Simulation summary

Task: estimate the GFN1-xTB (tight binding) result for monoclinic ordered Ge0.125Si0.875 in Cm.
Answer: lowest Γ-point phonon frequency excluding acoustic modes (imaginary reported as negative) 81.74 1/cm

Q: What does PET-OMat-S (machine-learned potential) give for tetragonal WTcO6 in P4/mmm?
A: The lowest Γ-point phonon frequency excluding acoustic modes (imaginary reported as negative) is -97.03 1/cm.

Q: What does SevenNet-0 (machine-learned potential) give for rhombohedral MoSn3S7Te in R3m?
A: The lowest Γ-point phonon frequency excluding acoustic modes (imaginary reported as negative) is 42.31 1/cm.

Task: estimate the MACE-MPA-0 (machine-learned potential) result for Cu2ZnSiO4 in P-3m1.
Answer: lowest Γ-point phonon frequency excluding acoustic modes (imaginary reported as negative) 61.10 1/cm

Q: What does DFT-PBEsol give for rhombohedral TiNbC2 in R-3m?
A: The lowest Γ-point phonon frequency excluding acoustic modes (imaginary reported as negative) is 211.6 1/cm.

Q: What does DFT-PBEsol give for monoclinic ordered YSc0.5In0.5N2 in C2/m (-1.2% uniaxial strain along [001])?
A: The lowest Γ-point phonon frequency excluding acoustic modes (imaginary reported as negative) is 107.5 1/cm and the average high-frequency dielectric constant is 9.482.

Task: estimate the DFT-PBE result for HfSiC2 in P63mc.
Answer: lowest Γ-point phonon frequency excluding acoustic modes (imaginary reported as negative) 20.68 1/cm

Q: What does MACE-MPA-0 (machine-learned potential) give for hexagonal In3Cl2I in P-6m2?
A: The lowest Γ-point phonon frequency excluding acoustic modes (imaginary reported as negative) is -43.65 1/cm.

Q: What does DFT-PBEsol give for BC2P in Pmm2?
A: The lowest Γ-point phonon frequency excluding acoustic modes (imaginary reported as negative) is 444.1 1/cm.

Q: What does SevenNet-l3i5 (machine-learned potential) give for Ca2CdNiO6 in P4/mmm?
A: The lowest Γ-point phonon frequency excluding acoustic modes (imaginary reported as negative) is -205.4 1/cm.

Task: estimate the MACE-MPA-0 (machine-learned potential) result for rhombohedral ordered Mg0.5Cd0.5Al0.5Ga1.5Se4 in R3m.
Answer: lowest Γ-point phonon frequency excluding acoustic modes (imaginary reported as negative) 43.22 1/cm

Q: What does PET-OMat-S (machine-learned potential) give for monoclinic ordered Sn0.25Si0.5Ge0.25O2 in C2?
A: The lowest Γ-point phonon frequency excluding acoustic modes (imaginary reported as negative) is 74.57 1/cm.

Q: What does MACE-MPA-0+D3(BJ) (machine-learned potential) give for MgGeN2 in R-3m (+1% biaxial strain in the (0001) plane)?
A: The lowest Γ-point phonon frequency excluding acoustic modes (imaginary reported as negative) is 188.9 1/cm.

Q: What does r2SCAN+D4 give for trigonal ordered In0.5Ga0.5S0.5Se0.5 in P3m1?
A: The lowest Γ-point phonon frequency excluding acoustic modes (imaginary reported as negative) is 18.69 1/cm.

Task: estimate the DFT-PBE result for a sheet of Sb2SeTe2 (+1% biaxial strain in its plane).
Answer: lowest Γ-point phonon frequency excluding acoustic modes (imaginary reported as negative) 41.89 1/cm

Q: What does PET-OMAD-S (machine-learned potential) give for trigonal Ta6CN2 in P312?
A: The lowest Γ-point phonon frequency excluding acoustic modes (imaginary reported as negative) is 104.5 1/cm.

Task: estimate the DFT-PBEsol result for orthorhombic ZrSi in Cmmm.
Answer: lowest Γ-point phonon frequency excluding acoustic modes (imaginary reported as negative) 109.9 1/cm

Q: What does PET-MAD-S 1.6 (machine-learned potential) give for rhombohedral Ag2ZrWO6 in R-3?
A: The lowest Γ-point phonon frequency excluding acoustic modes (imaginary reported as negative) is 66.77 1/cm.

Task: estimate the PET-OMAD-S (machine-learned potential) result for tetragonal ordered Na0.5Li0.5ScS2 in P4/mmm.
Answer: lowest Γ-point phonon frequency excluding acoustic modes (imaginary reported as negative) 81.43 1/cm

Task: estimate the DFT-PBEsol result for O2-LiCoO2 in P6_3mc (-2.25% biaxial strain in the (0001) plane).
Answer: lowest Γ-point phonon frequency excluding acoustic modes (imaginary reported as negative) 75.49 1/cm

Task: estimate the PET-MAD-S 1.6 (machine-learned potential) result for cubic OsPb in P2_13.
Answer: lowest Γ-point phonon frequency excluding acoustic modes (imaginary reported as negative) 54.65 1/cm

Q: What does MACE-MPA-0 (machine-learned potential) give for rutile GeO2?
A: The lowest Γ-point phonon frequency excluding acoustic modes (imaginary reported as negative) is 159.8 1/cm.

Q: What does PET-OMat-S (machine-learned potential) give for trigonal W4Mo3N7 in P3m1?
A: The lowest Γ-point phonon frequency excluding acoustic modes (imaginary reported as negative) is 38.04 1/cm.

Q: What does DFT (LDA) give for a sheet of Ge2PBr (-2% biaxial strain in its plane)?
A: The lowest Γ-point phonon frequency excluding acoustic modes (imaginary reported as negative) is 41.91 1/cm.

Task: estimate the DFT-PBE result for trigonal Te (+3.6% uniaxial strain along [0001]).
Answer: lowest Γ-point phonon frequency excluding acoustic modes (imaginary reported as negative) 77.38 1/cm

Task: estimate the SevenNet-l3i5 (machine-learned potential) result for cubic NaSr2OsS6 in Fm-3m.
Answer: lowest Γ-point phonon frequency excluding acoustic modes (imaginary reported as negative) -126.3 1/cm

Experimentally, unstrained SnO2 (rutile, P42/mnm) has an electronic permittivity of 3.92 (low temperature). Experimentally, unstrained SnO2 (tetragonal, P42/mnm) has a refractive index of 1.996 (at 589 nm).
Q: What does DFT-PBEsol give for alpha-PbO2-type SnO2 in Pbcn (-1% biaxial strain in the (010) plane)?
A: The lowest Γ-point phonon frequency excluding acoustic modes (imaginary reported as negative) is 137.8 1/cm, the average high-frequency dielectric constant is 4.715 and the n∞ (orientational average) is 2.171.

Task: estimate the DFT-PBE result for dolomite-type MgCdC2O6 in R-3 (+1.8% shear strain between [1-100] and [0001]).
Answer: lowest Γ-point phonon frequency excluding acoustic modes (imaginary reported as negative) 129.7 1/cm, average high-frequency dielectric constant 3.066 and n∞ (orientational average) 1.751

Task: estimate the PBE+D3(BJ) result for hexagonal InSn in P6_3/mmc (-0.5% biaxial strain in the (11-20) plane).
Answer: lowest Γ-point phonon frequency excluding acoustic modes (imaginary reported as negative) 73.70 1/cm

Task: estimate the DFT-r2SCAN result for HgIn in R-3m (remark: doubtful: the k-mesh, or the interpolation on it, may be too coarse).
Answer: lowest Γ-point phonon frequency excluding acoustic modes (imaginary reported as negative) 62.02 1/cm

Task: estimate the PET-OMAD-S+D3(BJ) (machine-learned potential) result for ε-InSe (-3% biaxial strain in the (0001) plane).
Answer: lowest Γ-point phonon frequency excluding acoustic modes (imaginary reported as negative) 16.60 1/cm

Task: estimate the DFT-PBEsol result for anatase HfO2 in I4_1/amd (+0.5% biaxial strain in the (001) plane).
Answer: lowest Γ-point phonon frequency excluding acoustic modes (imaginary reported as negative) 116.8 1/cm